Computed values

Formula & Case & Theory & Closest Au···Au contact within the cluster [Å] & Shortest interatomic distance to O in the surface [Å] & Q$_{Bader}$ of the cluster [e] & Σm_Hirshfeld over the cluster atoms (spin only) [μB] & Adhesion energy relative to the free cluster frozen in its supported geometry (positive = bound) [eV] \\
\hline
a 3-atom Au cluster on hydroxylated α-Al2O3(0001), with 15.3 bridging OH per nm² & lowest heaped or upright form & r²SCAN+rVV10 & 2.52 & 2.11 & -0.14 & 0.9 & 2.03 \\